According to GGA-PBEsol, monoclinic ordered Mg0.125Zn0.875Te (Pm) (+0.8% [100] uniaxial strain) has a longest distance from Mg to its first shell of neighbours of 2.765 Å and a mean transverse strain of -0.229 %.
According to LDA, MgZnF4 (Cmmm) (+0.8% uniaxial strain along [010]) has a longest distance from Mg to its first shell of neighbours of 1.972 Å and a mean transverse strain of -0.161 %.
According to GGA-PBEsol, orthorhombic MgBaLi4Si2 (Pmm2) ((100) biaxial strain, ε = -3.6%) has a longest distance from Mg to its first shell of neighbours of 3.272 Å and a strain normal to the (100) plane of 1.691 %.
According to GGA-PBEsol, Mg10AlAs (Amm2) (+1.2% uniaxial strain along [010]) has a longest distance from Mg to its first shell of neighbours of 3.274 Å and a mean transverse strain of -0.310 %.
At the GGA-PBEsol level, orthorhombic W2CdMgO6 (Pmn2_1) ((010) biaxial strain, ε = -1.2%) shows a longest distance from Mg to its first shell of neighbours of 2.465 Å and a strain normal to the (010) plane of 1.362 %.
At the r²SCAN level, orthorhombic MgNaF3 (Pnma) ((001) biaxial strain, ε = +0.75%) shows a longest distance from Mg to its first shell of neighbours of 1.990 Å.
At the rev-vdW-DF2 level, monoclinic MgPbSSe (Pm) (2 GPa) shows a longest distance from Mg to its first shell of neighbours of 3.147 Å and a change in volume of -4.316 %.
At the GGA-PBE level, MgHg3Ge2Se8 (C2) (+0.8% biaxial strain in the (001) plane) shows a longest distance from Mg to its first shell of neighbours of 2.630 Å and a strain normal to the (001) plane of -0.329 %.